Computed values

compound & case & theory & remark & result \\
\hline
gallium nitride (GaN) & ($\mathrm{S_{N}}$–$\mathrm{N_{i}}$) defect complex, charge 0, atom: S with 1 N at 1.64 Å and 2 Ga at 2.15 to 2.16 Å, part of the defect & HSE06 ΔSCF on r²SCAN geometries & such values missed their lab check, which had only other elements & S 2p core-level shift with respect to S_N in the +1 charge state -0.59 eV \\
amorphous In-Ga-Zn oxide (In:Ga:Zn = 2:1:2) & O atom (bonded to 1 In and 3 Zn; 3.21 Å from the defect) at an O vacancy holding two H (charge 0; as two H on metals; the missing O was bonded to 1 In, 1 Ga and 2 Zn; nearest metals Zn at 2.0 Å, Zn at 2.0 Å, Ga at 2.5 Å, In at 2.8 Å and Zn at 3.1 Å) & HSE06 on r²SCAN geometries & such values missed their lab check; a learned potential made the glass; includes a lasting rearrangement of the glass & NQCC C_Q for ¹⁷O -2.51 MHz \\
bare α-Al2O3(0001) & Ga atom (bonded to 3 C, and to O of the surface) of intact adsorbed GaEt3, coverage 0.73 per nm² & HSE06 ΔSCF on r²SCAN+rVV10 geometries & its lab check passed, but had no case like this; its calibration, in a metal, may not carry over; at best metastable, as a reacted form is lower & BE(Ga 2p3/2) relative to E$_{vac}$ of the surface prior to adsorption (single-line experimental calibration) 1122.37 eV \\
an isolated pair of neutral Nb and Ag atoms & lowest electronic state found, spin-unrestricted & scalar-relativistic r²SCAN & - & net number of unpaired spins at a separation of 0.8 Å 4; net number of unpaired spins at a separation of 0.9 Å 4; net number of unpaired spins at a separation of 1 Å 4; net number of unpaired spins at a separation of 1.1 Å 4; net number of unpaired spins at a separation of 1.2 Å 4; net number of unpaired spins at a separation of 1.3 Å 4 \\
F-covered Re(0001) (1.0 F atoms per nm² on the terrace) & etch step *ReF4 + *F → ReF5(g) (the Re is an adatom, and takes F from the terrace), lateral cell area of 1.05 nm² & RPBE//r²SCAN+rVV10 & not checked against measurements & surface reaction energy before product desorption 0.68 eV; ΔE$_{rxn}$ with the product adsorbed in its lowest-energy form found 0.34 eV \\
CsCl-type RuAl(110) / about 10 Å of melt-quenched Ta2N / CsCl-type RuAl(110) junction & min. energy over 3 small samples, stack read from bottom to top, orientation relationship: close-packed rows parallel & DFT-r2SCAN & a learned potential made the glass; the film has at least partly crystallized & net Q$_{Bader}$/A of the bottom RuAl -3.7 e/nm²; total Bader net charge of the Ta$_{2}$N divided by cross-sectional area 5.4 e/nm²; net Bader charge per unit area on the top RuAl -1.7 e/nm² \\
In-Ga-O in the amorphous phase (In:Ga at. ratio 3:1) & In atom (bonded to 6 O; 3.53 Å from the defect) at an O vacancy holding one H (charge -1; as H on metal; the missing O was bonded to 3 In and 1 Ga; nearest metals In at 2.0 Å, Ga at 2.1 Å, In at 2.5 Å, In at 3.3 Å and In at 3.6 Å) & DFT-r2SCAN & such values missed their lab check, which had only other elements; a learned potential made the glass; it may ionize in a larger cell; metals trap two of the electrons, and in HSE06 such forms are almost never as stable as charge +1; includes a lasting rearrangement of the glass & quadrupole coupling constant C_Q of ¹¹⁵In 142 MHz; asymmetry parameter η of the electric field gradient tensor 0.06 \\
isolated Cu⁰–Se⁰ atom pair & lowest state found, head-on (180° c.m. scattering), c.m. energies & scalar-relativistic PBE0 & not checked against measurements & distance of closest approach at 1 eV 1.668 angstrom; distance of closest approach at 3 eV 1.593 angstrom; distance of closest approach at 10 eV 1.437 angstrom; distance of closest approach at 30 eV 1.238 angstrom; distance of closest approach at 100 eV 0.997 angstrom; distance of closest approach at 300 eV 0.794 angstrom \\
gaseous WH6⁺ & doublet, rearranged, cation of: tungsten hexahydride & ωB97X-D3(BJ) & - & stockholder (Hirshfeld) charge on W 0.76 e; Hirshfeld q$_{min}$(H) -0.03 e; most positive stockholder (Hirshfeld) charge of any H atom 0.09 e; Hirshfeld spin population on the W atom 0.94; min. Hirshfeld spin on one H atom 0.00; maximum Hirshfeld spin population ρ$_{s}$(H) 0.02 \\
amorphous In-Ga-Zn oxide (In:Ga:Zn = 2:1:1) & O atom (neighbours Zn at 2.00 Å (which has 3 O), In at 2.06 Å (5 O), In at 2.11 Å (5 O); 2.92 Å from the defect) at an O vacancy (charge 0; the missing O was bonded to 3 In and 1 Zn; nearest metals Zn at 1.8 Å, In at 1.9 Å, In at 2.1 Å, In at 2.2 Å and In at 3.6 Å) & DFT-r2SCAN & not checked against measurements; a learned potential made the glass; includes a lasting rearrangement of the glass; with the core hole its sign may differ & initial-state contribution to the O 1s binding energy shift from the average over O atoms in the defect-free film -0.38 eV; defect-induced initial-state shift in the O 1s binding energy of the same atom -0.76 eV \\
Si–O scission by aqueous F⁻ in borosilicate glass modeled as the SiF$_{3}$–OB(OH)$_{2}$ cluster & 3 added explicit waters, c(etchant) = 1 mol/L, along the associative path & PBE0-D3(BJ)/SMD//B3LYP-D4 & this method missed its lab check; no saddle was found, so a constrained structure stands in for it & Gibbs free energy of the first transition state (Si-F bond formation) relative to the separated reactants at 25 °C 20.6 kJ/mol \\
an O vacancy near the interface of amorphous Al2O3 on amorphous InGaZn4O7 & 0.4 Å into the amorphous Al2O3 from interface 2, total charge +1, reaction: H in the O vacancy → the vacancy + H on a nearby anion & DFT-r2SCAN & one path at one site in one model; not checked against measurements & forward reaction barrier 1.32 eV; back-reaction barrier, E$_{b}$,rev 0.63 eV; E$_{FS}$ − E$_{IS}$ 0.69 eV \\